harmonic transition-state theory on optB88-vdW//rev-vdW-DF2 gives the reaction Mo(CH2CHCH2)Cp(CO)* → Mo(CH2CHCH2)(CO)* + (Cp)* on Mo(111) (remark: the same calculation in rev-vdW-DF2 missed its lab check on barriers; DFT didn't follow the whole path) a log10 of the rate constant of the forward reaction in s⁻¹ at 200 °C of 9.7, a log10 of the rate constant of the forward reaction in s⁻¹ at 300 °C of 10.4, a log10 of the rate constant of the forward reaction in s⁻¹ at 400 °C of 10.9 and a log10 of the reverse reaction rate per site in s⁻¹ at unit coverages and 300 °C of 5.2.
harmonic transition-state theory on r²SCAN+rVV10//rev-vdW-DF2 predicts that *AlHCl₂ → *AlCl₂ + *H on the Al/Ni-terminated NiAl(110) facet (remark: the same calculation in rev-vdW-DF2 missed its lab check on barriers) has a log10 of the rate constant of the forward reaction in s⁻¹ at 200 °C of 13.0, a log10 of the rate constant of the forward reaction in s⁻¹ at 300 °C of 13.0, a log10 of the rate constant of the forward reaction in s⁻¹ at 400 °C of 13.1, a log10 of the reverse reaction rate per site in s⁻¹ at unit coverages and 300 °C of 11.4 and a log10 of the probability of reaction per surface impingement from the gas at 300 °C of 0.0.